Computed values

At the r²SCAN level, monoclinic RbCN<sub>5</sub>O<sub>3</sub> [P2<sub>1</sub>/c] shows a mean Bader charge (Rb) of 0.91 e, a mean Bader charge (C) of 1.48 e, a mean Bader charge (N) of -0.16 e and a mean Bader charge (O) of -0.54 e.